Calculated properties

| compound | space group | case | theory | result |
|---|---|---|---|---|
| WMo3Se8 | P-6m2 | - | HSE06 | calculated lowest direct bandgap 1.72 eV; calculated energy gap including spin-orbit interaction 1.19 eV |
| Ni6VGe | No. 123 | - | the RPA on formation and cohesion (on r²SCAN's orbitals) | RPA formation energy -0.22 eV/atom |
| Hf7Nb | P-6m2 | no spin | r²SCAN | cell volume per atom 21.8 Å³ per atom |
| Mo2Ba3O9 | No. 167 | - | r²SCAN | ρ_calc 6.02 g cm⁻³; decomposition energy ΔEd (compound minus competing phases) 8 meV/atom; E_coh per atom 5.86 eV/atom |
| BaYCuSe3 | Cmcm | - | r²SCAN | cell volume per atom 25.9 Å³ per atom |
| Nb4Ta4Ti | No. 139 | - | r²SCAN+rVV10 | net magnetic moment μ 0.00 μB per atom |
| BiAu2Ca2 (211) surface | No. 127 | - | r²SCAN+rVV10 | electron work function 3.57 eV |
| Mg(CH5N3)6(BH4)2 (0001) surface | No. 148 | - | r²SCAN+rVV10 | γ_surf 0.23 J m⁻² |